Simulation summary

According to HSE06 on r2SCAN+rVV10 geometries, a freestanding HfO2 membrane with (010) faces and 6 cation layers, derived from the monoclinic P21/c polymorph (NH groups replacing surface oxygen one for one, 2 per 26 Å² on each face) (remark: not checked against measurements; sensitive to the arrangement of H) has a magnitude of the vacuum potential step across the slab of 0.00 eV and a change in ionization potential relative to the bare film (from the bulk VBM, averaged over both surfaces) of -2.58 eV.
At the HSE level, V_O defect in the interface region of a-HfO2 on a-Al2O3 (d = 1.7 Å from interface 2 into a-HfO2, first shell 1 Al / 2 Hf) (remark: one site in one model; the glass itself may hold the carrier; includes a wider rearrangement of the stack; the carrier is trapped on other atoms nearby; not converged with the cell's size; this method missed its lab check; includes rebonding) shows an E − E_V of amorphous HfO2 for the vertical 0 → +1 transition of 1.72 eV, an E_relax after vertical transition (0 → +1) of 3.12 eV and a configuration-coordinate difference ΔQ between the +1 and 0 charge states of 28.3 amu^½ Å.
At the ωB97X-D3(BJ) level, the gas-phase protolysis Co(acac)2 + HCOOH → Co(HCOO)(acac) + Hacac (Hacac: acetylacetone (enol), acac: acetylacetonate) shows a d(Co–O) of the new bond in the first product of 2.06 Å, a Mayer bond order of the first product's new cobalt–oxygen bond of 0.93, a partial atomic charge (Hirshfeld) on Co in product 1 of 0.47 e, a length of the new hydrogen–oxygen bond in the second reaction product of 1.01 Å and a Mayer bond index for the H-O bond formed in the second product of 0.86.
At the r2SCAN-D4//ωB97X-D3(BJ) level, the gas-phase dissociation InMe2(OMe) → InMe(OMe) + CH3 (remark: not checked against measurements) shows a bond dissociation energy at 0 K of 2.33 eV.